Calculated properties

Crystal	Symmetry	Method	Young's modulus E [GPa]
monoclinic LiGdHg7Zn7Se8S8	Cm, monoclinic	r²SCAN+rVV10	44
orthorhombic Hf11Au6N6	Pmmn, orthorhombic	r2SCAN meta-GGA	233